Computed values

TiNbSe$_3$S$_3$ (space group Pm), wavelength: 633, thickness: 10; r2SCAN; lowest principal plasma energy 0.31 eV; R at 633 nm 40 %; −Re(ε)/Im(ε) at a wavelength of 633 nm 0.00; color coordinate L* 68; CIELAB red–green component 4; b* color value (+ yellow, − blue) 1